Calculated properties

[LAK] Sr2MnNbO6 (I4/m) (remark: doubtful: it includes the strain energy of another functional's geometry): relative energy vs. the Fm-3m polymorph = -21.81 meV atom⁻¹
[LDA+SOC] MnCu2Ga (Fm-3m), initialized in the I4/mmm phase (remark: doubtful: it includes the strain energy of another functional's geometry): relative energy vs. the Fm-3m polymorph = 0.90 meV atom⁻¹
[RPA@r2SCAN] Ni2CuSn (P4/mmm): relative energy vs. the Fm-3m polymorph = 23.33 meV atom⁻¹
[vdW-DF-cx] RbNa2Bi (Pmmn) (remark: doubtful: it includes the strain energy of another functional's geometry): relative energy vs. the Fm-3m polymorph = 18.37 meV atom⁻¹
[rMS-RPBEl] FeCo7 (Cmmm) (remark: doubtful: it includes the strain energy of another functional's geometry): relative energy vs. the Fm-3m polymorph = 5.22 meV atom⁻¹
[AM05] PtPdSi2 (P4/mmm) (remark: doubtful: it includes the strain energy of another functional's geometry): relative energy vs. the Fm-3m polymorph = 22.84 meV atom⁻¹
[r²SCAN] monoclinic Ba2BiTaO6 (remark: doubtful: it includes the strain energy of another functional's geometry): relative energy vs. the Fm-3m polymorph = -14.49 meV atom⁻¹
[HSE06] Cu2Ge (P-62m) (remark: doubtful: it includes the strain energy of another functional's geometry): relative energy vs. the Fm-3m polymorph = -16.77 meV atom⁻¹
[SCAN] Pb2SnTiO6 (R3m) (remark: doubtful: it includes the strain energy of another functional's geometry): relative energy vs. the Fm-3m polymorph = -13.96 meV atom⁻¹
[rSCAN] Ba2LuRuO6 (Fm-3m), started as R-3 (remark: not the ground state; doubtful: it includes the strain energy of another functional's geometry): relative energy vs. the Fm-3m polymorph = -0.01 meV atom⁻¹
[PBEsol+D3(BJ)] K3AlF6 (Fm-3m), started as Immm: relative energy vs. the Fm-3m polymorph = -0.01 meV atom⁻¹
[vdW-DF] IrTi7 (P2/m) (remark: doubtful: it includes the strain energy of another functional's geometry): relative energy vs. the Fm-3m polymorph = -98.31 meV atom⁻¹